Calculations on an O-site vacancy (VO) in scheelite-type strontium molybdate(VI) (in the growth that favours it most) with r2SCAN with HSE06 band edges (remark: further charges may be stable) yield a formation energy (charge +2, Fermi level at VBM) of -4.00 eV, a formation energy (charge +1, Fermi level at VBM) of -1.65 eV and a formation energy (charge 0, Fermi level at VBM) of 1.91 eV.
Calculations on Sr on Ag's site in chalcopyrite AgGaSe2 [I-42d] with r2SCAN with HSE06 band edges (remark: further charges may be stable) yield a trap level Et − Ev (0/+1) of 1.39 eV and a trap depth Ec − Et (0/+1) of 0.01 eV.
With r2SCAN with HSE06 band edges, we obtain for H in an interstitial position (H_i) in ordered Ge0.3125Si0.6875 [Cm, monoclinic] a zero-phonon energy for electron capture at a centre of charge 0 of 0.67 eV, a Franck–Condon relaxation energy on electron trapping by the 0 charge state of 0.16 eV, a ⟨ħω⟩ (e⁻ capture, initial q = 0) of 69 meV, a classical electron capture barrier ΔEb (initial charge 0) of 0.42 eV, a peak emission energy Eem for electron capture at charge 0 (if radiative) of 0.51 eV and an emission linewidth at 300 K for electron capture by the 0 charge state of 0.26 eV.
Calculations on CaNi [R-3m, rhombohedral] with r2SCAN+rVV10 yield a net spin moment of 0.06 μB/atom.